Calculated properties

Q: What does transition-state theory on HSE06-D3(BJ)//r²SCAN+rVV10 with a CCSD(T) cluster correction give for the reaction SiH3Cl(g) → SiH3* + Cl* (dissociative adsorption) at the two atoms of the upper terrace's last dimer (bare Si and bare Si) on stepped silicon (001)-(2×1) surface, rebonded SB edge structure, all other surface sites capped by H (4.73 nm² surface cell) (remark: r2SCAN+rVV10 missed its lab check on barriers)?
A: The log10 r (r in s⁻¹ per free site), from the gas phase at 1 Torr and 400 °C is 1.1, the log10 r (r in s⁻¹ per free site), from the gas phase at 1 Torr and 600 °C is 1.3, the log10 r (r in s⁻¹ per free site), from the gas phase at 1 Torr and 800 °C is 1.5, the log10 r (r in s⁻¹ per free site), from the gas phase at 1 Torr and 1000 °C is 1.7, the log₁₀ of the first-order rate constant for reaction from the adsorbed state, in s⁻¹, at 400 °C is 9.4 and the log₁₀ of the first-order rate constant for reaction from the adsorbed state, in s⁻¹, at 600 °C is 9.9.

Task: estimate the transition-state theory on HSE06-D3(BJ)//r²SCAN+rVV10 with a CCSD(T) cluster correction result for the etch step (*O)3SiH + HF(g) → (*O)3SiF + H2(g) (HF replacing H) on single-silanol-terminated (101) surface of α-cristobalite SiO2 with a hydroxyl density of 4.9 nm⁻² (1.63 nm² surface cell) (remark: r2SCAN+rVV10 missed its lab check on barriers).
Answer: log₁₀ of the barrier-crossing rate (s⁻¹ per free site) from the gas phase at 250 °C and 1 Torr -10.7, log₁₀ of the barrier-crossing rate (s⁻¹ per free site) from the gas phase at 600 °C and 1 Torr -5.2, base-10 logarithm of the first-order rate constant in s⁻¹ for reaction of the adsorbed reactant at 25 °C -20.9, base-10 logarithm of the first-order rate constant in s⁻¹ for reaction of the adsorbed reactant at 250 °C -6.5 and base-10 logarithm of the first-order rate constant in s⁻¹ for reaction of the adsorbed reactant at 600 °C 1.1